hexagonal La2O3 (P-3m1), Cu on La's site
functional: DFT-HSE06
distance from the Cu atom to its nearest neighbour, O (charge +4): 1.84 Å
displacement of the Cu atom from the lattice site (charge +4): 1.02 Å
distance from the Cu atom to its nearest neighbour, O (charge +3): 1.84 Å
displacement of the Cu atom from the lattice site (charge +3): 1.06 Å
distance from the Cu atom to its nearest neighbour, O (charge +2): 1.84 Å
displacement of the Cu atom from the lattice site (charge +2): 1.03 Å